First-principles data

optB88-vdW predicts that a sheet of In3Se2S [Cm] (1 layer) (remark: doubtful) has an electron affinity of 4.4 eV.

PBE predicts that orthorhombic Mo5B6 [Cmmm] has a density of states within about 0.4 eV of the Fermi level of 0.413 states/eV per atom.